formula; space group; case; functional; remark; theoretical VBM–CBM gap [eV]; observed
CO₂; #205; -; HSE06+D3; -; 8.56; -
NaHgPbSb; #216; -; HSE06; doubtful: the gap is so narrow that the bands may be crossed or inverted; 0.07; -
La₃Rh₄Sn₄; #71; -; LAK; -; 0.00; -
GaAl₄N₅; #87; -; HSE06; -; 4.86; -
Po; #154; -; r2SCAN; doubtful: so small a gap may close between the k-points; 0.08; Po (Pm-3m): band gap = 0 eV (metallic, no gap)
Ag2InGaO4; P-31m; -; HSE06; -; 1.81; -
Mg₃Y₂CuAu; #5; C2 order; MGGAC; -; 0.00; -
PtCuNi; #156; -; PBEsol; -; 0.00; -
La4Au3Cu; Pmm2; on the lattice of La4Ir3Cu; r2SCAN; -; 0.00; -
C16H10ZnN4O2; P-1; -; vdW-DF3-opt2; -; 2.43; -
Ag2CuIn2; I4/mmm; -; LDA; -; 0.00; -
KNaMnH₆; #216; -; N12-SX; -; 4.11; -